First-principles data

formula	system	theory	remark	log10 of the rate constant of the reaction from the adsorbed state in s⁻¹ (250 °C)
OH-terminated amorphous SiO₂ (4.1 OH nm⁻²)	reaction [C4H12NSi]* + Ru(cymene)(chd) → [C4H12NSi]Ru(cymene)* + chd (Ru(cymene)(chd) = (1,3-cyclohexadiene)(p-cymene)ruthenium) at a full inhibitor layer of bis(dimethylamino)dimethylsilane (bound by SiMe2(NMe2)2 + H* → SiC4H12N* + C2H7N; 2.1 per nm²), less one molecule per cell,, supercell area 1.45 nm², p_gas = 10 Pa	transition-state theory on HSE06-D3(BJ)//r2SCAN+rVV10	not checked against measurements; from a constrained structure, not a true saddle; one patch of a glass that a learned potential made; the reference layer relaxed to a lower form; the slab has a lower form; the true top may be higher; with estimated vibrations	-16.1
amorphous Si₃N₄ surface with 4.3 NH₂ nm⁻² and 4.3 NH nm⁻²	reaction Mo(CO)6 → Mo(CO)5* + CO at a full inhibitor layer of acetic acid (bound by AcOH + NH2* → C2H3O2* + NH3; 4.3 per nm²), supercell area 1.16 nm², p_gas = 10 Pa	transition-state theory on ωB97M-V//r2SCAN+rVV10	not checked against measurements; its edge-sharing tetrahedra may be unusually reactive; one patch of a glass that a learned potential made; the slab has a lower form; with estimated vibrations	-4.9